MgAl2Se4 (I-4) / r²SCAN+rVV10 / volume per atom: 25.1 Å³/atom
titanium tritelluride (TiTe3) (P21/m, no. 11) / rev-vdW-DF2 / formation enthalpy: -0.51 eV atom⁻¹
Hf5O2 (C2/c) / r²SCAN+rVV10 / volume per atom: 16.2 Å³/atom
Hf2Ti2N3 (C2/m) / r²SCAN+rVV10 / volume per atom: 11.9 Å³/atom
BHf4N2 (Cmcm, no. 63), (130) facet / r2SCAN / surface energy: 2.02 J/m2
Bi3O6Sc (R-3, no. 148) / HSE06 / volume per atom: 16.2 Å³/atom
Ca4MnO5 (C2/m, no. 12) / r²SCAN+U / volume per atom: 13.2 Å³/atom
Aurivillius-phase strontium bismuth tantalum oxide (Cmc21, no. 36), bismuth-site magnesium / r²SCAN, against HSE06's band edges / donor level below the CBM: 2.74 eV / acceptor CTL w.r.t. VBM: 1.01 eV / trap depth of the deepest defect level, relative to the nearest band edge: 1.01 eV
MgO12Sc2Zr4 (P-1, no. 2) / r2SCAN / magnetic moment: 0.00 μB per atom
cadmium silicon diphosphide chalcopyrite / the study of doping limits (r²SCAN, against HSE06's band edges) / n-type Fermi-level pinning position below the conduction band edge: -0.09 eV / p-type doping limit above the VBM: -0.07 eV / lower of the n-type and p-type doping limits: -0.09 eV
CHfTi (C2/m, no. 12), (101) facet / r2SCAN / workfunction: 3.79 eV
CaLaN4 (C2, no. 5) / r²SCAN+rVV10 / elastic shear modulus: 38 GPa / modulus of elasticity: 100 GPa
GdMoO6Sr2 (P21/c, no. 14), (111) facet / r2SCAN / surface energy: 0.99 J/m2
Hf4N3Si (P63/mmc, no. 194), interstitial fluorine / r2SCAN / volume occupied by a single inserted F atom: 9.6 Å^3 / ΔM_tot of the cell on adding one F atom: 0.00 μB
CaO6V4 (Cmcm, no. 63) / HSE06 / calculated smallest direct gap: 0.59 eV
M-type lutetium orthotantalate, (010) facet / r2SCAN / H2O adsorption energy at a metal or metalloid cation site: -0.98 eV / NH3 adsorption energy at a metal or metalloid cation site: -1.03 eV / ΔΔE_ads(H2O − NH3) at a metal/metalloid ion site: 0.05 eV